DFT results

Within DFT-PBEsol, a (010)-oriented surface of LiInF3 (P-1) (thickness t = 9.5 Å) is found to have a work function of 5.53 eV.

Within DFT-PBEsol, a (110)-oriented surface of Nb2Co2GaSb (I-42d) (thickness t = 8.2 Å) is found to have a work function of 4.25 eV.

A (10-10)-oriented surface of ordered Hg0.5Zn0.5O (R-3m) (thickness t = 4.6 Å) was studied in DFT (r2SCAN), where its work function equals 4.88 eV.

Within HSE12s, a (101)-oriented surface of Nb2Si (I4/mcm) (thickness t = 9.8 Å) is found to have a work function of 3.83 eV.

Within DFT-PBEsol, the (10-10) surface of GdPdAl (P-62m) (12.4 Å film) is found to have a work function of 2.96 eV.

A (010)-oriented surface of Y6RuRh5 (Cmmm) (thickness t = 7.2 Å) was studied in hybrid DFT (HSE06), where its work function equals 3.72 eV.

A film with its surfaces parallel to the (100) planes of CaVO3 (ca. 8 Å thick, outermost oxygen exchanged for selenium) was studied in DFT (r2SCAN) (remark: doubtful), where its work function equals 5.08 eV.

A (11-20) film of Pt7Ni2 (about 7 Å thick ({211} on the underlying cubic axes), with Pd for the outermost Pt) was studied in DFT-PBEsol, where its work function equals 5.14 eV.

The (10-10) surface of Sc3Pd2In3 (P-62m) (19.2 Å film) was studied in hybrid DFT (HSE06), where its work function equals 3.61 eV.

Within DFT-PBEsol, a film with its surfaces parallel to the (110) planes of Ta3Pt4 (ca. 7 Å thick, outermost tantalum exchanged for titanium) is found to have a work function of 4.77 eV.

The (110) surface of ZrPdNiSn (F-43m) (9.1 Å film) was studied in hybrid DFT (HSE06), where its work function equals 4.04 eV.

Within hybrid DFT (HSE06), a (10-10)-oriented surface of Ti5Ru (P63/mmc) (thickness t = 4.7 Å) is found to have a work function of 3.89 eV.

Within DFT-PBEsol, a film with its surfaces parallel to the (10-11) planes of Ta5Nb2Ni6 (approximately 8 Å thick, indexed in the ordered unit cell, with Ti on the outermost Nb sites) is found to have a work function of 4.29 eV.

A (10-10)-oriented surface of YScPd (P-62m) (thickness t = 6.1 Å) was studied in DFT-PBEsol, where its work function equals 3.07 eV.

Within DFT (r2SCAN), a film with its surfaces parallel to the (110) planes of Ta3Cr (ca. 9 Å thick, outermost chromium exchanged for tungsten) is found to have a work function of 4.91 eV.

Within DFT (r2SCAN), a film with its surfaces parallel to the (110) planes of Sc3Ru2Co (roughly 9 Å in thickness, corresponding to a {110} face of the cubic parent) is found to have a work function of 4.01 eV.

A (10-10)-oriented surface of Zr3Ir2AuAl3 (P-62m) (thickness t = 18.9 Å) was studied in vdW-DF-cx, where its work function equals 3.57 eV.

A substitutional As impurity at the Se site in a sheet of Bi2S2Se (1 of 7 replaced) was studied in rMS-RPBEl, where its work function equals 6.08 eV.

The (010) surface of Y3Ag2Si4 (C2/m) (6.3 Å film) was studied in DFT-PBEsol, where its work function equals 3.94 eV.

A (110)-oriented surface of ZrNiGe half-Heusler (thickness t = 6.2 Å) was studied in r2SCAN+rVV10, where its work function equals 4.07 eV.

Within DFT-PBEsol, a substitutional As impurity at the Se site (site 2 of 2) in a sheet of ordered PtS0.5Se1.5 (1 of 12 replaced) (remark: doubtful) is found to have a work function of 5.40 eV.

A (001)-oriented surface of Co2Ag2Cu3 (C2/m) (thickness t = 11.8 Å) was studied in DFT-PBEsol, where its work function equals 4.23 eV.

A (100)-oriented surface of Zr4Ru (I4/m) (thickness t = 11.7 Å) was studied in DFT-PBEsol, where its work function equals 3.65 eV.

Within vdW-DF-C09, a (001)-oriented surface of Ca8PN4 (F-43m) (thickness t = 15.7 Å) is found to have a work function of 1.00 eV.